When gaseous AsH2Et (name: ethylarsine) is calculated with binary-encounter-Bethe (BEB) theory on G0W0 levels//ωB97X-D3(BJ) (remark: this method missed its lab check), the total electron-impact ionization cross section at the peak is 11.1 Å².
When gaseous Ti(SH)2 (name: bis(sulfanyl)titanium) is calculated with binary-encounter-Bethe (BEB) theory on G0W0 levels//ωB97X-D3(BJ) (remark: not checked against measurements), the total electron-impact ionization cross section at the peak is 13.3 Å² and the incident electron energy at maximum ionization cross section is 61 eV.
We ran binary-encounter-Bethe (BEB) theory on G0W0 levels//ωB97X-D3(BJ) on gaseous SiHFI2 (name: fluorodiiodosilane) (remark: this method missed its lab check) and found that its total electron-impact ionization cross section at the peak is 14.5 Å².
We ran binary-encounter-Bethe (BEB) theory on G0W0 levels//ωB97X-D3(BJ) on gaseous InMe(nPr) (name: methyl(propyl)indium) (remark: this method missed its lab check) and found that its total electron-impact ionization cross section at the peak is 17.5 Å².
We ran binary-encounter-Bethe (BEB) theory on G0W0 levels//ωB97X-D3(BJ) on gaseous Mo(cod)(CO)4 (name: tetracarbonyl(1,5-cyclooctadiene)molybdenum) (remark: not checked against measurements) and found that its total electron-impact ionization cross section at the peak is 39.9 Å² and its incident electron energy at maximum ionization cross section is 77 eV.
We ran binary-encounter-Bethe (BEB) theory on G0W0 levels//ωB97X-D3(BJ) on gaseous SiF2(OiPr) (name: difluoro(isopropoxo)silicon) (remark: this method missed its lab check) and found that its total electron-impact ionization cross section at the peak is 14.6 Å².
When gaseous Co(OMe) (name: methoxocobalt) is calculated with binary-encounter-Bethe (BEB) theory on G0W0 levels//ωB97X-D3(BJ) (remark: not checked against measurements; a ground state's spin is unsure; spin-contaminated), the total electron-impact ionization cross section at the peak is 9.50 Å² and the incident electron energy at maximum ionization cross section is 92 eV.
When gaseous MoI (name: molybdenum monoiodide) is calculated with binary-encounter-Bethe (BEB) theory on G0W0 levels//ωB97X-D3(BJ) (remark: not checked against measurements), the total electron-impact ionization cross section at the peak is 13.2 Å² and the incident electron energy at maximum ionization cross section is 54 eV.